First-principles data

Q: What does HSE give for the (100) surface of Bi1 O6 V1 Zn2 in P-1 (O-terminated, with O and O beneath, from the bulk band edges)?
A: The CBM depth below vacuum is 3.1 eV.

Q: What does r2SCAN+U+rVV10 give for the (001) surface of Rb2WBr6 in C2/m (ending in RbBr3 over W, from the bulk band edges)?
A: The CBM depth below vacuum is 4.6 eV.